Calculated properties

MACE-MPA-0 (machine-learned potential) run on ordered Mg0.2Zn0.8O (P3m1), ordering with P3m1 symmetry, 10% of pairs unlike finished: relative energy taking the P3m1 atomic ordering with 20% unlike-species pairs as zero = 1.194 meV per atom
PBEsol run on ordered Cd0.5Hg0.5S (F-43m) finished: formation energy per atom = -0.4 eV/atom